Computed values

Fe incorporated on the Ga sublattice in IGZO (P2/m, #10) (Ga and Zn ordered in rows, charge +1, spin 2, about Cs symmetry, nucleus: O with 1 Fe at 1.83 Å and 2 Zn at 2.00 Å, 1.83 Å from the atom with the most spin) was studied in DFT-HSE06, where its principal ¹⁷O hyperfine value (smallest in size) equals -10.6 MHz, its principal ¹⁷O hyperfine value (middle in size) equals -13.7 MHz, its principal ¹⁷O hyperfine value (largest in size) equals -14.1 MHz and its core-polarization part of the isotropic ¹⁷O hyperfine coupling equals 5.32 MHz.
The band of the antisymmetric C-H stretch of CH3 bonded to N (mixed with the antisymmetric C-H stretch of CH3 bonded to Si; the lower in wavenumber of 2 such; one mode per cell) at the reacting site before the step O-H* + O-SiMe2(NMe2)* → (O)2SiMe2* + HNMe2 (earlier: SiMe2(NMe2)2 binds at O-H and loses NMe2 as HNMe2) on amorphous SiO2 with a surface OH density of 4.1 nm⁻² (1.5 nm² cell) was studied in rev-vdW-DF2 (remark: not checked against measurements; one small patch, and a learned potential made the glass), where its infrared intensity (per cell, field normal to the surface) equals 1.3 km/mol.